Computed values

[RPBE on r2SCAN geometries] hexagonal Ta2AlC (space group P63/mmc, #194), osmium at the carbon position (OsC) (remark: not checked against measurements; the whole cell distorts, so it may depend on the cell's size): heat of solution of osmium (references: bulk Os, diamond-phase carbon) = 5.74 eV
[r2SCAN ΔSCF on r2SCAN+rVV10 geometries] Si(100)-(2×1):Cl with Cl–Si–Si–Cl dimers, surface Si atom (bonded to 3 Si, and to C of the adsorbate; 1.9 Å below the adsorbate-free surface's top heavy atom) beside reacted C2H2 (turned into C2H2Cl (with Cl from the slab, on Si)), adsorbate coverage of 0.85 per nm² (remark: other products may be lower): Si 2p3/2 core ionization energy (relative to the vacuum level of the surface with no adsorbate, calibrated using one experimental peak) = 105.12 eV, Si 2p3/2 chemical shift referenced to the substrate's own Si 2p3/2 line = 0.20 eV, Si 2p3/2 initial-state shift vs. the substrate line = -0.03 eV, screening component of the substrate-referenced silicon 2p3/2 binding-energy shift = 0.23 eV
[r2SCAN+rVV10] amorphous TeO2, reaction Te-O + HF → Te-F + H-O of one molecule with one Te-O bond, at one 1.89 Å bond picked for a low transition state, with the attacked Te bonded to 4 O, and the leaving O to 2 Te at an angle of 107° to the bond (remark: a learned potential made the glass): zero-point contribution to the precursor-state energy (referenced to the gas-phase molecule and pristine glass) = 0.01 eV, ZPE(products) − ZPE(free reactant molecule) − ZPE(empty glass) = 0.08 eV
[HSE06 ΔSCF on r2SCAN geometries] hexagonal lanthanum(III) oxide, fluorine–germanium complex (FO–GeLa), charge +2, on the O site with 6 La at 2.73 Å, atom: O with 1 Ge at 1.78 Å and 3 La at 2.59 to 2.87 Å, 1.8 Å from the defect (remark: such values missed their lab check): oxygen 1s core-electron binding energy minus its value at the same site in the defect-free lattice = 1.45 eV, ΔEB(O 1s) relative to the perfect-crystal O site average = 1.58 eV
[r2SCAN with HSE06 band edges] monoclinic ScAl7N8 (space group Cm, #8), iridium at the scandium position (IrSc), alloy with ordered site occupancies (remark: a charge may not be stable; the carriers may be the host's own): upper limit of the stable charge-state range = 3 e
[r2SCAN meta-GGA] tetragonal (P42/nmc) Hf0.5Zr0.5O2 with Sr on 3.12% of the cation sites and Ta on 6.25% of the cation sites, stress-free, one quasi-random Zr15Hf14Ta2SrO64 cell (remark: not checked against measurements; the tetragonal cell is distorted, and is tetragonal only on average): tr(ε∞)/3 = 4.93
[optB88-vdW//rev-vdW-DF2] conversion of adsorbed Rh(acac)3 into adsorbed Rh(CH3C(O)CHC(CH2)O)(acac)2 plus adsorbed H on Rh(211) covered beforehand with 5.6 CO per nm², 1.78 nm² cell, acac: acetylacetonate (remark: the same calculation in rev-vdW-DF2 missed its lab check on clean surfaces' barriers; any barrier to entering the layer is left out): ETS − E(gas-phase reactant) = -2.02 eV
[r2SCAN+rVV10] bare monoclinic WO3(001), reaction MeOH → OMe* + H* (dissociative adsorption), 1.08 nm² cell: H-O bond length of the newly formed bond in the product = 0.96 Å, O-W bond length of the newly formed bond in the product = 1.90 Å
[r2SCAN+rVV10//rev-vdW-DF2] the reaction HCOOH* → HCOO* + H* on Mo(110) precovered with 1.7 C6H6 per nm², 1.75 nm² cell (remark: the same calculation in rev-vdW-DF2 missed its lab check on clean surfaces' barriers; any barrier to entering the layer is left out): ETS − E(gas-phase reactant) = -1.40 eV
[HSE06 hybrid DFT] O interstitial in amorphous In-Zn-O (In:Zn = 1:2), at a site where it rests at charge 0 as a peroxide ion, with O bonded to Zn at 1.97 Å, Zn at 2.08 Å, and O bonded to In at 2.13 Å, In at 2.23 Å, Zn at 2.42 Å (remark: a learned potential made the glass; not checked against measurements, and a related check on crystals missed; the RPA puts such levels lower in energy; one site in one model; includes a lasting rearrangement of the glass): E_CBM - E(0/−2) = 0.56 eV
[RPBE] WC (space group P-6m2), WC-type structure, in shear on (11-22) along [-1-123], other stresses relaxed: true shear stress at a shear strain of 1.4% = 4.32 GPa, true shear stress at a shear strain of 3.5% = 11.0 GPa, true shear stress at a shear strain of 7% = 22.5 GPa, true shear stress at a shear strain of 10.5% = 33.8 GPa, true shear stress at a shear strain of 14% = 44.8 GPa, true shear stress at a shear strain of 17.5% = 55.1 GPa
[LAK on r2SCAN geometries] amorphous In-Zn oxide (In:Zn = 5:1), In atom (bonded to 5 O and 1 H; to 6 O without the defect; 2.04 Å from the defect) at an O vacancy holding two H (charge 0; as two H on metals; the missing O was bonded to 2 In and 1 Zn; nearest metals Zn at 2.0 Å, In at 2.2 Å, In at 2.5 Å, Zn at 2.7 Å and In at 3.5 Å) (remark: such values missed their lab check, which had only other elements; a learned potential made the glass; includes a lasting rearrangement of the glass): nuclear quadrupole interaction constant C_Q(¹¹⁵In) = -118 MHz